First-principles data

amorphous HfO2-Al2O3-ZrO2 (25.1 mol% ZrO2 and 14.3 mol% Al2O3, balance HfO2) was studied in r2SCAN+rVV10 (remark: a learned potential made the glass; this method failed its lab check; its conductivities tend to be low), where its harmonic (Allen-Feldman) thermal conductivity at 600 K equals 1.08 W/mK.
Within r2SCAN+rVV10, amorphous Sn49Ga40In11 oxide (remark: a learned potential made the glass; this method failed its lab check; its conductivities tend to be low) is found to have a harmonic (Allen-Feldman) thermal conductivity at 100 K of 0.443 W/mK, a harmonic (Allen-Feldman) thermal conductivity at 150 K of 0.598 W/mK, a harmonic (Allen-Feldman) thermal conductivity at 200 K of 0.705 W/mK, a harmonic (Allen-Feldman) thermal conductivity at 250 K of 0.780 W/mK, a harmonic (Allen-Feldman) thermal conductivity at 400 K of 0.898 W/mK and a harmonic (Allen-Feldman) thermal conductivity at 500 K of 0.934 W/mK.
amorphous Al2O3-HfO2-SiO2 (30.7 mol% Al2O3 and 23.5 mol% SiO2, balance HfO2) was studied in r2SCAN+rVV10 (remark: a learned potential made the glass; this method failed its lab check; its conductivities tend to be low), where its harmonic (Allen-Feldman) thermal conductivity at 600 K equals 1.04 W/mK.
amorphous Y2O3-SiO2-B2O3-Al2O3 (26.9 mol% Y2O3, 15.4 mol% B2O3 and 11.5 mol% Al2O3, balance SiO2) was studied in r2SCAN+rVV10 (remark: a learned potential made the glass), where its optical dielectric constant equals 2.92 and its static dielectric constant κ equals 9.48.